First-principles data

DFT-r2SCAN run on V_Ti in a-TiB₂, averaged over sites (remark: not checked against measurements; a learned potential made the glass; sites were chosen for an easy hop of the host's atom) finished: energy of formation with respect to bulk Ti = 3.34 eV
rev-vdW-DF2 run on SiH2CH3 adsorbed on Co/Si-terminated CoSi2(110) (remark: this method missed its lab check) finished: formation energy E_f with respect to gaseous CH₄, SiH₄ and H₂ = -0.89 eV